Simulation summary

formula; space group; case; method; remark; result
TiMoS2Se2; P3m1; -; GFN1-xTB (tight binding); doubtful: it relaxed to a cell whose proportions differ from the given one's by over 8%; volume 19 Å³ per atom
ordered BiTe0.5Se0.5; No. 156; -; DFT-HSE06; doubtful: the step to a band edge, which was taken from another method's bands, may not hold here; calculated smallest direct gap 0.202 eV
LuReNiAl; No. 216; (001) in-plane biaxial strain of +3.6%; DFT-PBE; -; calculated band gap 0.0 eV
PtPdSi2; Pmn21; -; DFT-PBE; -; volume 15 Å³ per atom
PdAu2Sn; No. 156; at 8 GPa; DFT-r2SCAN; -; density of states within about 0.2 eV of the Fermi level 0.293 states/eV per atom
Ruddlesden–Popper Na2Gd2Ti3O10; -; -; PBE+U; -; largest spin moment on one atom 6.840 μB
NbMo3S8; No. 44; uniaxial strain ∥ [100]: -1.6%; GFN1-xTB (tight binding); -; volume 17 Å³ per atom
ordered Sc2Se1.5Te1.5; No. 10; -; DFT (LDA); -; calculated smallest direct gap 0.368 eV